Calculated properties

a Si dangling bond (backed by two O and one Si) near the interface of SiO2 on Si(111), 1.4 Å into the amorphous SiO2 from interface 1, total charge 0, reaction: Si-H + HF → Si-F + H2 by RPBE + transition-state theory with a kT/h prefactor (remark: one path at one site in one model; not checked against measurements) -> log10 of the zero-point-corrected forward rate per second (at 125 °C) 2.2, log10 of the zero-point-corrected forward rate per second (at 400 °C) 6.8
unsaturated bond on a Ge atom bonded to three other Ge atoms, close to the interface of GeO2 on Ge(001), 0.9 Å into the Ge from interface 1, total charge 0, reaction: Ge-H → bare Ge + H in a nearby bond by HISS + transition-state theory with a kT/h prefactor (remark: one path at one site in one model; not checked against measurements) -> log10 of the zero-point-corrected forward rate per second (at 125 °C) -15.8, log10 of the zero-point-corrected forward rate per second (at 400 °C) -3.8, log10 of the zero-point-corrected reverse rate per second (at 125 °C) 2.8, log10 of the zero-point-corrected reverse rate per second (at 400 °C) 7.2